With r2SCAN+rVV10, we obtain for a neutral Be-site vacancy (V_{Be}) in β-beryllia (32-atom cell, O-rich growth conditions) (remark: doubtful: it includes the strain energy of another functional's geometry) a ΔE_f of 3.3 eV.